Simulation summary

clean GaN(11-20), reaction Si (adatom) + Ga (top layer) → Si (top layer) + Ga (adatom) (an adatom's exchange into the top layer), 1.14 nm² cell by rev-vdW-DF2//r2SCAN+rVV10 (remark: not checked against measurements; its electronic state is in doubt) → activation energy 0.88 eV, barrier for the reverse reaction 3.00 eV
short-circuited metal-ferroelectric-metal capacitor of P4mm PbTiO₃(001) with SrO-terminated SrRuO₃(001) as the metal, 17 cation planes thick, ending in TiO2, cubic perovskite SrRuO3 strained to fit the film, abrupt single-domain model, with Zr in place of all the outermost cations at its top interface by LDA on r2SCAN+rVV10 geometries (remark: not checked against measurements; sensitive to spin; a band edge is near the Fermi level in r2SCAN+rVV10, so carriers may spill into the film; carriers spilled into the film in r2SCAN+rVV10, so barriers and fields reflect a pinned band edge, not the interface) → polarisation-induced change in mean electron barrier Δφn (both interfaces, up state minus down state) 0.45 eV
reaction C(OH)₂(g) + e⁻ → C(OH)⁺(g) + OH⁻(g) + e⁻ by CCSD(T)//ωB97X-D3(BJ) (remark: not checked against measurements) → thermochemical onset at 0 K 10.80 eV
gas-phase dissociation AsH(OMe) → As(OMe) + H by r2SCAN-D4//ωB97X-D3(BJ) (remark: not checked against measurements) → bond strength (BDE, 0 K) 2.83 eV
monoclinic (P21/c) ZrO2 with Gd on 12.5% of the cation sites, Ce on 6.25% of the cation sites and compensating vacancies on 3.12% of the O sites, stress-free, one quasi-random Zr26Gd4Ce2O62 cell by r2SCAN+rVV10 (remark: not checked against measurements) → average high-frequency dielectric constant ε∞ 4.82
4H-polytype SiC, (0001) surface with bilayer steps, remaining dangling bonds terminated by H, reaction SiH4(g) → SiH3* + H* (dissociative adsorption) at two neighbouring atoms of a step's edge (bare C and bare C), surface supercell of 2.62 nm² by rev-vdW-DF2//r2SCAN+rVV10 (remark: not checked against measurements) → adsorption energy of the reactant before it reacts (negative values mean binding) -0.22 eV, energy of the product relative to the separated reactants -3.86 eV
a-In–Ga–Zn–O with cation ratio In:Ga:Zn = 5:1:6, Zn atom (neighbours O at 1.95, 1.98 and 2.08 Å; nearest metal Zn at 2.77 Å; 1.77 Å from the defect) with the most spin in its sphere at an O vacancy (charge +1; the missing O was bonded to 1 In, 1 Ga and 2 Zn; nearest metals Zn at 1.8 Å, Zn at 1.8 Å, In at 2.6 Å, Ga at 2.9 Å and Zn at 3.5 Å) by LAK on r2SCAN geometries (remark: not checked against measurements; a learned potential made the glass; it may ionize in a larger cell; the isotropic part lacks core polarization; this form is never the stable one in HSE06) → ⁶⁷Zn Fermi contact coupling constant 259 MHz, ⁶⁷Zn hyperfine coupling Axx (smallest-magnitude principal value) 248 MHz, intermediate-magnitude principal value of the ⁶⁷Zn hyperfine tensor 251 MHz, ⁶⁷Zn hyperfine principal value (largest in magnitude) 278 MHz
the Si vacancy on Rh/Si-terminated B20 RhSi(100), ideal cut, lowest-energy termination by r2SCAN + transition-state theory with r2SCAN vibrations (remark: this method missed its lab check on pure metals' adatoms) → defect diffusion coefficient at 300 °C along the slower of two perpendicular surface axes (log10 of the value in cm²/s) -16.1, log10 of the surface mass-transfer diffusivity δD in cm³/s at 100 °C along the slower-diffusing of two orthogonal surface axes of a stoichiometric crystal -40.9, log10 of the surface mass-transfer diffusivity δD in cm³/s at 300 °C along the slower-diffusing of two orthogonal surface axes of a stoichiometric crystal -30.1, log10 of the surface mass-transfer diffusivity δD in cm³/s at 400 °C along the slower-diffusing of two orthogonal surface axes of a stoichiometric crystal -27.1
a-InGaZnO₄ at a low density of 5.24 g/cm³, In atom (bonded to 5 O; 3.34 Å from the defect) at interstitial H (charge -1; as H on metal; nearest metals Ga at 1.6 Å, Zn at 1.7 Å, In at 3.3 Å, Ga at 3.4 Å and In at 3.4 Å) by LAK on r2SCAN geometries (remark: such values missed their lab check, which had only other elements; a learned potential made the glass; usually not the lowest form at this charge) → C_Q(¹¹⁵In) -50 MHz
MgO [Fm-3m], interstitial Cu, charge +1, no free-carrier scattering, 1e20 defects/cm³, 300 K, relaxation-time approximation by HSE06 (partly with r2SCAN force constants) + T-matrix and Boltzmann transport (remark: the same calculation in r2SCAN missed its lab check on dopants that give free carriers; the defect's scattering is probably a little low; may not be converged in the phonon mesh; rough, as an atom is too loosely held to be harmonic) → phonon frequency f_50 at 50% of the accumulated κph 6.3 THz, phonon MFP at 50% thermal conductivity accumulation 24 nm
Si, N in an interstitial position, charge state q = 0, spin S = 1/2 by PBEsol (partly with r2SCAN force constants) + T-matrix and Boltzmann transport (remark: the same calculation in r2SCAN missed its lab check; leaves out scattering by the defect's spin or reorientation; from a small supercell, whose images affect the defect strongly) → 300 K lattice thermal conductivity at a defect density of 1E17 cm-3 131 W m-1 K-1, κ_lat(300 K) at a defect concentration of 1×10¹⁸ cm⁻³ 129 W m-1 K-1, phononic thermal conductivity at 300 K with 1 × 10¹⁹ defects per cubic centimetre 115 W m-1 K-1, phonon thermal conductivity at 300 K and a defect density of 1 × 10²⁰ cm⁻³ 74.6 W m-1 K-1, lattice thermal conductivity κL (300 K, 1e21 defects/cm³) 34.2 W m-1 K-1
B2 YAu [Pm-3m], r2SCAN structure by LAK → ballistic conductance per unit area across the (001) plane 0.571 ×10¹⁵ S/m², ballistic conductance per unit area across the (110) plane 0.628 ×10¹⁵ S/m², ballistic conductance per unit area across the (111) plane 0.644 ×10¹⁵ S/m²
the reaction acac* + H2O* → Hacac* + OH* on Pt(111), Hacac: acetylacetone (enol), acac: acetylacetonate by rev-vdW-DF2 (remark: not checked against measurements) → reaction energy with each species adsorbed separately 0.30 eV
Sr(C5Me5)2 adsorbed on hydroxylated α-Al2O3(0001), with 15.3 bridging OH per nm², intact molecule, surface coverage 0.73 nm^-2 by r2SCAN+rVV10 → min. nonbonded d(H···O), H in adsorbate, O in surface 2.26 angstrom, largest Sr-C bond length change upon adsorption -0.038 angstrom
180° polarization domain wall on (21-30) in wurtzite-structure CdSe, IDB* wall with one kink per 2.5 unit cells, moving by kink propagation, -3% biaxial strain in the basal plane by PBEsol (remark: not checked against measurements) → wall energy 131.7 mJ/m², areal energy barrier for rigid domain-wall motion by one step 83.7 mJ/m², ΔP across the domain wall 108.5 μC cm⁻²
gaseous Sb(SiMe3)2⁻, singlet, anion of: bis(trimethylsilyl)antimony by ωB97X-D3(BJ) → centre-to-ligand Sb–Si distance 2.484 angstrom, bond angle ∠(Si–Sb–Si) 94 °
the reaction Ru(OH)F4* → RuOF4* + H* on Ru(0001) by optB88-vdW//rev-vdW-DF2 (remark: this method puts whole depositions too far uphill) → reaction energy with each species adsorbed separately -0.11 eV
the reaction Al(N(CH3)2)2(Me-amd)* → Al(N(CH3)2)(Me-amd)* + N(CH3)2* on Al/Sc-terminated Al3Sc(111), Me-amd: N,N'-dimethylacetamidinate by rev-vdW-DF2 (remark: this method puts whole depositions too far uphill) → reaction energy with each species adsorbed separately -0.40 eV
dissociation of gas-phase WI₂⁺ into WI⁺ and I by ωB97M-V//ωB97X-D3(BJ) (remark: not checked against measurements; includes a large, rough spin-orbit shift) → ΔE of dissociation at 0 K 2.92 eV
rock-salt MgO with 2 Be for Mg in 16 formula units, one quasi-random cell, (111) film at +1% biaxial strain, space group P1, pseudocubic axes a ≤ b ≤ c by r2SCAN+rVV10 (remark: this method missed its lab check; r2SCAN+rVV10 missed a lab check of how strain shifts anatase's soft mode) → frequency of the soft mode polarized along a 432 1/cm, wavenumber of the soft transverse optical phonon polarised along b 432 1/cm, frequency of the soft mode polarized along c 394 1/cm, fractional soft-mode contribution to ε_ion along a 0.11, ratio of the soft-mode dielectric strength to the ionic permittivity along b 0.14, soft-mode dielectric strength normalised to the sum over all polar phonons (E ∥ c) 0.19
Cl atom transfer from adsorbed AlH₃Cl to the Al-terminated Al₃Ta(110) surface, leaving AlH₃* by harmonic transition-state theory on optB88-vdW//rev-vdW-DF2 (remark: the same calculation in rev-vdW-DF2 missed its lab check on barriers) → log10 kf(200 °C) in s⁻¹ 11.9, log10 kf(300 °C) in s⁻¹ 12.2, log10 kf(400 °C) in s⁻¹ 12.3, lg(k_rev/s⁻¹) at 300 °C, site-normalised, unit coverages 11.2
gas-phase dissociation PCl2(OSiMe3)⁻ → PCl2 + OSiMe3⁻ by ωB97M-V//ωB97X-D3(BJ) (remark: not checked against measurements) → ΔE of dissociation at 0 K 2.45 eV
the aqueous oxidation of the Ge-Ge bond of GeH3-GeH3 (a cluster model of germanium) by H2O2, 3 further explicit waters, etchant at 1 mol/L, one-step oxidation by ωB97M-V/C-PCM//B3LYP-D4 (remark: this method missed its lab check) → ΔGRC relative to isolated reactants (T = 25 °C) 39.1 kJ mol⁻¹, relative Gibbs energy of the post-reaction complex (25 °C, separated reactants as zero) -318.8 kJ mol⁻¹
an extra K atom in amorphous Ta4N5, relaxed from the largest voids, mean over sites by r2SCAN (remark: not checked against measurements; a learned potential made the glass) → solution energy relative to bulk K 0.69 eV